{"compound": "clean Pt(111)", "system": "one impact of a neutral 6.8 eV Xe atom, target at 0 K, bombarded at 45° to the normal, line of incidence 1.37 and 0.74 Å from two Pt atoms in the top surface plane, depth zero at the highest host atom, negative on the vacuum side", "method": "r2SCAN molecular dynamics", "remark": "one trajectory, not a mean", "distance from the projectile to its nearest atom (at 113.1 fs) [Å]": 2.16, "distance from the projectile to its nearest atom (at 136.5 fs) [Å]": 2.45, "distance from the projectile to its nearest atom (at 191 fs) [Å]": 2.97, "distance from the projectile to its nearest atom (at 243.1 fs) [Å]": 3.39, "distance from the projectile to its nearest atom (at 295.3 fs) [Å]": 4.13, "distance from the projectile to its nearest atom (at 347.7 fs) [Å]": 4.57}